First-principles data

compound, space group, case, theory, result
CaMn₂O₈ (calcium manganese oxide), "P3̄m1, No. 164", -, r2SCAN+D3(BJ), minimum optical phonon frequency ω_min at the Γ point (imaginary modes negative) 54.58 cm⁻¹
SnC, P3m1, "+2.4% biaxial strain in the (0001) plane, other dimensions held", r²SCAN, minimum optical phonon frequency ω_min at the Γ point (imaginary modes negative) 37.88 cm⁻¹
MgGeN₂ (magnesium germanium nitride), "R3m, No. 160", -, rev-vdW-DF2, minimum optical phonon frequency ω_min at the Γ point (imaginary modes negative) 154.5 cm⁻¹
TaNb₂W₂Mo intermetallic, "Cmmm, No. 65", -, MACE-MPA-0 (machine-learned potential), minimum optical phonon frequency ω_min at the Γ point (imaginary modes negative) 57.74 cm⁻¹
TeO₃ (tellurium(VI) oxide), "Pnna, No. 52", -, r²SCAN, "minimum optical phonon frequency ω_min at the Γ point (imaginary modes negative) 56.65 cm⁻¹; lattice thermal conductivity at room temperature, averaged over x, y and z 22.82 W/(m·K); mean κ_lat of the monoisotopic crystal at room temperature 23.40 W/(m·K)"
TaTiMo₃ intermetallic, "I4mm, No. 107", -, PBEsol, minimum optical phonon frequency ω_min at the Γ point (imaginary modes negative) 99.24 cm⁻¹; e-ph resistivity at room temperature (I ∥ ab) 8.007 μΩ cm; phonon-limited electrical resistivity ρ_c at room temperature 13.24 μΩ cm; total EPC strength λ 0.397; electron mean free path (EMFP) at room temperature 8.125 nm
ScZnIn₂ intermetallic, "P4/mmm, No. 123", -, PBEsol, minimum optical phonon frequency ω_min at the Γ point (imaginary modes negative) 88.42 cm⁻¹
InGaS2, R3m, +0.5% uniaxial strain along [0001], rVV10, minimum optical phonon frequency ω_min at the Γ point (imaginary modes negative) 21.56 cm⁻¹
Ge₇Si, "P3m1, No. 156", -, PBEsol, "minimum optical phonon frequency ω_min at the Γ point (imaginary modes negative) 49.16 cm⁻¹; lattice thermal conductivity at room temperature, averaged over x, y and z 34.60 W/(m·K); phonon thermal conductivity perpendicular to the c-axis at room temperature 37.92 W/(m·K); c-axis component of the lattice thermal conductivity tensor at room temperature 27.98 W/(m·K); mean κ_lat of the monoisotopic crystal at room temperature 38.68 W/(m·K)"
tetragonal calcium wolframate, -, applied [110]–[001] shear of +2.25%, PBEsol, minimum optical phonon frequency ω_min at the Γ point (imaginary modes negative) 76.19 cm⁻¹
Al4PAs3, Pmm2, -, PBEsol, minimum optical phonon frequency ω_min at the Γ point (imaginary modes negative) 84.38 cm⁻¹
LaAgO₃ (lanthanum silver oxide), "Ama2, No. 40", constrained to the LaCuO₃ lattice, r²SCAN, minimum optical phonon frequency ω_min at the Γ point (imaginary modes negative) 104.3 cm⁻¹
CaCo2Si2, I4/mmm, -, PET-OMat-S (machine-learned potential), minimum optical phonon frequency ω_min at the Γ point (imaginary modes negative) 207.6 cm⁻¹
CsSrInBr₆ (cesium strontium indium bromide), "P312, No. 149", constrained to the CsSrInCl₆ lattice, r²SCAN, minimum optical phonon frequency ω_min at the Γ point (imaginary modes negative) -31.07 cm⁻¹; average high-frequency dielectric constant 2.949; zero-frequency electronic refractive index (directional average) 1.717; n_e − n_o -0.051
Sr2AgMg, P4/mmm, -, MACE-MPA-0 (machine-learned potential), minimum optical phonon frequency ω_min at the Γ point (imaginary modes negative) 62.40 cm⁻¹
Nb2VMn3, P4/mmm, +1% biaxial strain in the (110) plane, PBEsol, minimum optical phonon frequency ω_min at the Γ point (imaginary modes negative) 96.93 cm⁻¹
LuCoIrGe2, I-4m2, -1.5% biaxial strain in the (001) plane, r²SCAN, minimum optical phonon frequency ω_min at the Γ point (imaginary modes negative) 95.13 cm⁻¹
SrCaSb (strontium calcium antimonide), "I4/mmm, No. 139", pressure: 4 GPa, vdW-DF-C09, minimum optical phonon frequency ω_min at the Γ point (imaginary modes negative) 64.39 cm⁻¹
NbTiRuC, P-6m2, -, PBEsol, minimum optical phonon frequency ω_min at the Γ point (imaginary modes negative) 48.42 cm⁻¹; e-ph resistivity at room temperature (I ∥ ab) 41.72 μΩ cm; phonon-limited electrical resistivity ρ_c at room temperature 126.2 μΩ cm; total EPC strength λ 0.985; electron mean free path (EMFP) at room temperature 2.640 nm
V₅W₄ intermetallic, "P3̄m1, No. 164", -, PET-MAD-S 1.6 (machine-learned potential), minimum optical phonon frequency ω_min at the Γ point (imaginary modes negative) 97.91 cm⁻¹
AuCdCuGeS₃Te, "P1, No. 1", pressure: 1 GPa, HSE06, minimum optical phonon frequency ω_min at the Γ point (imaginary modes negative) 16.41 cm⁻¹
MgZrIrTl intermetallic, "F4̄3m, No. 216", -, LDA, minimum optical phonon frequency ω_min at the Γ point (imaginary modes negative) 121.9 cm⁻¹; n_e − n_o 0.000
skippenite (Bi2Se2Te), R-3m, +3.6% shear strain between [1-100] and [11-20], HSE06+D3(BJ), minimum optical phonon frequency ω_min at the Γ point (imaginary modes negative) 44.56 cm⁻¹
RhSn₂ intermetallic, "I4/mcm, No. 140", +1% (110) biaxial strain, HSE06, minimum optical phonon frequency ω_min at the Γ point (imaginary modes negative) 93.94 cm⁻¹